First-principles data

[ωB97M-V//r²SCAN+rVV10] fluorinated (-111) surface of monoclinic HfO2 with 18.3 F atoms per nm², reaction Hf(CH3COO)* + 3 F* → Hf vacancy + HfF3(CH3COO)(g) at a top Hf atom (originally bonded to already come out onto the surface, 6.3 Å from its site, and has 6 F), in a rebuilt form of the surface, 1.31 nm² cell (remark: not checked against measurements; a state may be metastable; the surface has many rebuilt forms, and lower ones may exist; the surface is metastable, as it has a lower form): desorption energy of the etch product = 3.33 eV